First-principles data

trigonal BiSnSbO6 (space group P-31c), Sb-on-Sn antisite defect, growth conditions most conducive to defect formation by r²SCAN with HSE06 band edges -> formation energy at the VBM for charge state +1 -2.21 eV, formation energy at the VBM for charge state -1 3.79 eV
MgAl2S4 (space group R-3m), interstitial H by HSE06 -> (+/-) defect level above the top of the valence band 1.44 eV, (+/-) defect level below the bottom of the conduction band 1.54 eV
tetragonal LaRu2As2 (space group I4/mmm), (001) surface plane, As-terminated, with 2 Ru beneath and, on the other side, La-terminated, with As beneath by r2SCAN -> average surface energy 0.88 J m-2, tensile surface stress averaged over both faces and all in-plane directions -0.1 N/m
cubic HfV2O7 (space group Pa-3), vanadium-on-Hf antisite defect by DD-RSH-CAM -> (+/0) defect level above the top of the valence band 1.77 eV, (+/0) defect level below the bottom of the conduction band 4.31 eV, (0/-) defect level above the top of the valence band 3.20 eV, (0/-) defect level below the bottom of the conduction band 2.89 eV
BaAl(BO3)F2 (space group P-62c), F vacancy by DD-RSH-CAM (remark: further charges may be stable) -> (+/0) defect level above the top of the valence band 8.01 eV, (+/0) defect level below the bottom of the conduction band 2.94 eV, (0/-) defect level above the top of the valence band 8.34 eV, (0/-) defect level below the bottom of the conduction band 2.61 eV
2H-CuAlO2 (space group P63/mmc), Mg substituting for Al, growth conditions most conducive to defect formation by r²SCAN with HSE06 band edges (remark: further charges may be stable) -> formation energy at the VBM for charge state -1 1.31 eV
AgCdInSe3 (space group Cm), In on Cd's site by r²SCAN+rVV10 with HSE06 band edges -> (+/0) defect level above the top of the valence band 0.73 eV, (+/0) defect level below the bottom of the conduction band 0.01 eV
cristobalite-type BPO4 (space group I-4), F substituting for O by HSE06 -> (+/-) defect level above the top of the valence band 5.43 eV, (+/-) defect level below the bottom of the conduction band 4.08 eV
orthorhombic BaBi2O5 (space group Cmcm), (010) surface plane, terminated by 3 O, with 2 Bi beneath by r2SCAN -> direction-averaged surface stress (tensile positive) 1.3 N/m
monoclinic ordered Hf0.5Zr0.5O2 (space group Pc), Ga–Mg defect pair (Ga_Hf–Mg_Hf), long-range-ordered alloy by HSE06 (remark: the host may rearrange around Ga_Hf–Mg_Hf(+2); the host may rearrange around Ga_Hf–Mg_Hf(+1)) -> (2+/+) defect level above the top of the valence band 0.42 eV, (2+/+) defect level below the bottom of the conduction band 5.16 eV
monoclinic V3Cl8 (space group C2/m) by HSE06 -> computed band gap of the monolayer 1.07 eV
rhombohedral Ca3WO6 (space group R-3), F substituting for O, frac. coords [0.03, 0.19, 0.4], Wyckoff symbol 18f by r²SCAN with HSE06 band edges (remark: further charges may be stable) -> PL band width W(300 K) for hole capture by the 0 state 0.71 eV